Computed values

According to rev-vdW-DF2, CH3C(C)CH* on γ-TiAl(110) with Al termination has a d_min(C–Al), adsorbate C to surface Al of 2.04 angstrom, a d_min(C–Ti), adsorbate C to surface Ti of 2.13 angstrom, a longest C–C bond in the adsorbed species of 1.51 angstrom and a C–H bond length in the adsorbate of 1.10 angstrom.
At the rev-vdW-DF2 level, CH3CN(ads) on NiAl(110) with Al/Ni termination shows a d_min(C–Al), adsorbate C to surface Al of 2.10 angstrom, a d_min(C–Ni), adsorbate C to surface Ni of 2.17 angstrom, a d_min(N–Al), adsorbate N to surface Al of 1.83 angstrom, a d_min(N–Ni), adsorbate N to surface Ni of 2.01 angstrom, a C–H bond length in the adsorbate of 1.10 angstrom and a C–C bond length in the adsorbate of 1.51 angstrom.